Computed values

The Sb<sub>Si</sub>–C<sub>i</sub> complex in diamond cubic Si [Fd-3m] (charge +1, Cs symmetry, local vibrational mode: the 2nd highest of 3, mainly a stretch of Si-C) was studied in r2SCAN, where its harmonic frequency ω equals 951 1/cm, its ω<sub>harm</sub> (64-site cell, 1 k-point) equals 950 1/cm, its harmonic vibrational wavenumber after ¹²C → ¹³C isotopic substitution of the defect's C equals 923 1/cm and its ω<sub>harm</sub> (²⁸Si → ³⁰Si at one Si 1.73 Å from defect C) equals 944 1/cm.